Simulation summary

According to HSE06+SOC, LaCuZnP2 (P3m1) has an intrinsic carrier concentration n_i at T = 300 K of 1.3e+15 per cm³, an intrinsic carrier concentration n_i at T = 600 K of 4.7e+17 per cm³ and an intrinsic carrier concentration n_i at T = 900 K of 4.6e+18 per cm³.

According to r²SCAN+rVV10, chalcopyrite ZnSnSb2 has an average vibrational frequency of the zinc atoms of 143 1/cm, an average vibrational frequency of the tin atoms of 127 1/cm and an average vibrational frequency of the antimony atoms of 123 1/cm.